DFT results

| Compound | Case | Theory | Remark | Result |
|---|---|---|---|---|
| clean tungsten (110) surface | reaction [C4H9S]* + TaCl5 → Cl* + [C4H9S]TaCl4 at a full inhibitor layer of butanethiol (bound by BuSH → C4H9S* + ½ H2; 6.1 per nm²), less one molecule per cell,, 1.48 nm² surface unit cell | optB88-vdW//r²SCAN+rVV10 | not checked against measurements; other bonds change too; the reference layer relaxed to a lower form | reaction energy from the separated reactants to the separated products 1.20 eV |
| a-HfO$_{2}$ (6.7 OH/nm²) | tris(cyclopentadienyl)lanthanum adsorbed on a full inhibitor layer of aniline (bound by aniline + OH* → C6H6N* + H2O; 4.2 per nm²), less one molecule per cell,, 1.19 nm² surface unit cell | transition-state theory on HSE06-D3(BJ)//r²SCAN+rVV10 | not checked against measurements; one patch of a glass that a learned potential made; with estimated vibrations | activation energy for molecular desorption from the Arrhenius equation at 250 °C 1.10 eV; log10 of the rate coefficient for molecular desorption in s⁻¹ at 150 °C 6.6; log10 of the rate coefficient for molecular desorption in s⁻¹ at 250 °C 9.2; log10 of the rate coefficient for molecular desorption in s⁻¹ at 350 °C 10.8 |
| TiN(100) (clean surface) | reaction [C4H9S]* + RuCpEt(CO)2 → [C4H9S]Ru(C5H5)Et(CO)* + CO (RuCpEt(CO)2 = dicarbonyl(cyclopentadienyl)(ethyl)ruthenium) at a full inhibitor layer of butanethiol (bound by BuSH → C4H9S* + ½ H2; 5.6 per nm²), 1.78 nm² surface unit cell | optB88-vdW//r²SCAN+rVV10 | not checked against measurements; from a constrained structure, not a true saddle; the reference layer relaxed to a lower form | transition-state energy relative to the separated reactants 4.95 eV |
| clean ruthenium (0001) surface | reaction Ru(EtCp)2 → C14H17Ru* + H* (by C-H scission; Ru(EtCp)2 = bis(ethylcyclopentadienyl)ruthenium) at a full inhibitor layer of (diethylamino)trimethylsilane (bound by SiMe3(NEt2) → SiC7H18N* + ½ H2; 1.9 per nm²), less one molecule per cell,, 1.57 nm² supercell, gas pressure 10 Pa | transition-state theory on r²SCAN+rVV10 | not checked against measurements; an unconfirmed saddle; the inhibitors move aside, over an unknown barrier; with estimated vibrations | Arrhenius activation energy for reaction from the adsorbed state (250 °C) 0.81 eV; log₁₀ of the Arrhenius prefactor for the surface reaction starting from the adsorbed state, in s⁻¹, at 250 °C 13.1; decadic logarithm of the rate coefficient in s⁻¹ for reaction out of the adsorbed state at 250 °C 5.3; log10(k$_{rev}$/s⁻¹) at 250 °C 6.0; log10 of the reactive sticking coefficient at 250 °C 0.0 |
| a-Al$_{2}$O$_{3}$ (7.2 OH/nm²) | reaction O-H* + MoO2(acac)2 → O-MoO2(acac)* + Hacac (MoO2(acac)2 = bis(acetylacetonato)dioxomolybdenum) at a full inhibitor layer of aniline (bound by aniline + OH* → C6H6N* + H2O; 4.5 per nm²), less one molecule per cell,, 1.11 nm² supercell, gas pressure 10 Pa | transition-state theory on HSE06-D3(BJ)//r²SCAN+rVV10 | not checked against measurements; a higher saddle may lie on the way; crowded by its periodic images; from a constrained structure, not a true saddle; one patch of a glass that a learned potential made; the slab has a lower form; the top may be a constrained point on the way into the layer; with estimated vibrations | log₁₀ of the net reaction rate per surface site (s⁻¹) at 150 °C, side reactions ignored -41.1; log₁₀ of the net reaction rate per surface site (s⁻¹) at 250 °C, side reactions ignored -34.1; log₁₀ of the net reaction rate per surface site (s⁻¹) at 350 °C, side reactions ignored -29.3 |
| θ-TaN(0001) bearing a full NH overlayer in the N sites of the following layer | MoCl5 adsorbed, 0.89 nm² surface unit cell | r²SCAN+rVV10 | not checked against measurements; crowded by its periodic images; includes a change of the surface's moments; the adsorbed molecule is an ion | E$_{ads}$ of the molecule (negative = bound) -2.15 eV |
| Si(100)-(2×1), with one OH and one H on each dimer, and every OH on the same side of the row | reaction O-[C3H9Si]* + HfCl4 → O-HfCl3* + [C3H9Si]Cl at a full inhibitor layer of (dimethylamino)trimethylsilane (bound by SiMe3(NMe2) + H* → SiC3H9* + C2H7N; 3.4 per nm²), 1.18 nm² cell, gas at 10 Pa | transition-state theory on r²SCAN+rVV10 | not checked against measurements; from a constrained structure, not a true saddle; with estimated vibrations | Arrhenius activation energy for reaction from the adsorbed state (250 °C) 3.29 eV; log₁₀ of the Arrhenius prefactor for the surface reaction starting from the adsorbed state, in s⁻¹, at 250 °C 11.4; decadic logarithm of the rate coefficient in s⁻¹ for reaction out of the adsorbed state at 250 °C -20.3; log10 of the reactive sticking coefficient at 250 °C -34.9 |
| clean copper (100) surface | reaction [C4H9S]* + Hf(NMe2)4 → NMe2* + [C4H9S]Hf(NMe2)3* (Hf(NMe2)4 = tetrakis(dimethylamido)hafnium) at a full inhibitor layer of butanethiol (bound by BuSH → C4H9S* + ½ H2; 5.9 per nm²), 1.01 nm² supercell, gas pressure 10 Pa | transition-state theory on optB88-vdW//r²SCAN+rVV10 | not checked against measurements; a higher saddle may lie on the way; a surface atom is drawn up, over an unknown barrier; an inhibitor lifts off the surface, over an unknown barrier; from a constrained structure, not a true saddle; includes a rearrangement of the surface; the top may be a constrained point on the way into the layer; with estimated vibrations | Arrhenius activation energy for reaction from the adsorbed state (250 °C) 2.37 eV; decadic logarithm of the rate coefficient in s⁻¹ for reaction out of the adsorbed state at 250 °C -13.0; log10(r$_{fwd}$ / s⁻¹) per site at 250 °C, reverse reaction neglected -20.1 |
| SiOCH model surface of methylated a-SiO$_{2}$ (2.8 Si-CH$_{3}$/nm², 1.4 OH/nm²) | reaction O-H* + TiI4 → O-TiI3* + HI at a full inhibitor layer of (dimethylamino)trimethylsilane (bound by SiMe3(NMe2) + H* → SiC3H9* + C2H7N; 0.7 per nm²), 1.45 nm² surface unit cell | r²SCAN+rVV10 | one patch of a glass that a learned potential made; the slab may have a lower form | Bader charge of the reacting O atom at the transition state -1.41 e; Bader charge of the reacting H atom at the transition state 0.35 e; Bader charge of the reacting Ti atom at the transition state 1.82 e; Bader charge of the reacting I atom at the transition state -0.36 e |
| clean molybdenum (110) surface | reaction Mo(MeCp)(CO)2(NO) → O* + C8H7MoNO2* (Mo(MeCp)(CO)2(NO) = dicarbonyl(methylcyclopentadienyl)(nitrosyl)molybdenum) at a full inhibitor layer of aniline (bound by aniline → C6H6N* + ½ H2; 2.6 per nm²), less one molecule per cell,, 1.54 nm² surface unit cell | r²SCAN+rVV10 | not checked against measurements | transition-state energy relative to the separated reactants -6.26 eV; activation barrier from the adsorbed state 0.08 eV; change in transition-state energy on inhibition, inhibited minus uninhibited, most favourable site on each surface 0.52 eV; reaction energy from the separated reactants to the adsorbed products -9.93 eV |
| clean cobalt (0001) surface | reaction C4H9S* → C4H9* + S* at a full inhibitor layer of butanethiol (bound by BuSH → C4H9S* + ½ H2; 6.1 per nm²), 1.47 nm² surface unit cell | transition-state theory on optB88-vdW//r²SCAN+rVV10 | r2SCAN+rVV10 missed its lab check on layers' densities and losses; other bonds change too; the products may lie far above their lowest places; with estimated vibrations | log10(k$_{rev}$/s⁻¹) at 250 °C 12.3 |
| NiAl(110) (clean surface) | reaction [C4H9S]* + MoO2Cl2 → Cl* + [C4H9S]MoO2Cl at a full inhibitor layer of butanethiol (bound by BuSH → C4H9S* + ½ H2; 6.5 per nm²), less one molecule per cell,, 0.92 nm² supercell, gas pressure 10 Pa | transition-state theory on optB88-vdW//r²SCAN+rVV10 | not checked against measurements; from a constrained structure, not a true saddle; the products lie above the transition state; the reference layer relaxed to a lower form; the top may be a constrained point on the way into the layer; with estimated vibrations | log10 of the reactive sticking coefficient at 400 °C -0.1 |
| β-Si3N4(0001) with 6.0 OH and 6.0 NH per nm², carrying the product of Ru(chd)(CO)3 → Ru(chd)(CO)2* + CO | H2 adsorbed, 1.50 nm² surface unit cell | transition-state theory on ωB97M-V//r²SCAN+rVV10 | not checked against measurements; the reference surface relaxed to a lower form; the slab has a lower form | log10 of the rate coefficient for molecular desorption in s⁻¹ at 150 °C 12.9; log10 of the rate coefficient for molecular desorption in s⁻¹ at 250 °C 12.9; log10 of the rate coefficient for molecular desorption in s⁻¹ at 350 °C 12.9; log10 of the rate coefficient for molecular desorption in s⁻¹ at 450 °C 12.9 |
| amorphous MoO3 with 4.1 OH per nm² (a model of molybdenum's native oxide), carrying the product of O-H* + Ru(C6H6)(chd) → O-Ru(C6H6)(chd·H)* | reaction Ru(C6H6)(chd·H)* + H2 → Ru(chd·H)(H2)* + C6H6, 1.46 nm² cell, gas at 10 Pa | transition-state theory on rev-vdW-DF2//r²SCAN+rVV10 | not checked against measurements; a lower path may exist; from a constrained structure, not a true saddle; its electronic state is in doubt; one patch of a glass that a learned potential made; the precursor's own reaction is doubtful; with estimated vibrations | log₁₀ of the net reaction rate per surface site (s⁻¹) at 150 °C, side reactions ignored -14.9; log₁₀ of the net reaction rate per surface site (s⁻¹) at 250 °C, side reactions ignored -11.5; log₁₀ of the net reaction rate per surface site (s⁻¹) at 350 °C, side reactions ignored -9.2; log₁₀ of the net reaction rate per surface site (s⁻¹) at 450 °C, side reactions ignored -7.6 |
| bare Ge(100), with buckled dimers (p(2×2)) | reaction Si2H6 → SiH3* + SiH3*, 1.28 nm² cell, gas at 10 Pa | transition-state theory on optB88-vdW//r²SCAN+rVV10 | r2SCAN+rVV10 missed its lab check on sticking probabilities; a higher saddle may lie on the way; a lower path may exist; an unconfirmed saddle; with estimated vibrations | decadic logarithm of the rate coefficient in s⁻¹ for reaction out of the adsorbed state at 250 °C 3.1 |
| native cobalt oxide, modelled as wurtzite CoO(0001) with 5.7 bridging OH/nm² | reaction MoCl5 → MoCl4* + Cl* at a full inhibitor layer of 3-hexyne (bound by hexyne + H* → C6H11*; 2.8 per nm²), 1.40 nm² supercell, gas pressure 10 Pa | transition-state theory on r²SCAN+rVV10 | not checked against measurements; from a constrained structure, not a true saddle; its electronic state is in doubt; the adsorbed precursor is ionized, so this holds only at about one per cell; the product can fall back, so it assumes a further step that takes 1 s; with estimated vibrations | log₁₀ of the net reaction rate per surface site (s⁻¹) at 250 °C, side reactions ignored -4.7; log₁₀ of the net reaction rate per surface site (s⁻¹) at 400 °C, side reactions ignored -6.5; log₁₀ of the net reaction rate per surface site (s⁻¹) at 550 °C, side reactions ignored -7.7 |
| hydroxylated monoclinic ZrO2(-111), with 4.5 bridging OH per nm², carrying the product of O-H* + MoO2(acac)2 → O-MoO2(acac)* + Hacac | reaction MoO2(acac)* + H2 → MoHO2* + Hacac, 1.33 nm² surface unit cell | r²SCAN+rVV10 | - | ΔE$_{ZPE}$ of the transition state with respect to the isolated reactants 0.13 eV |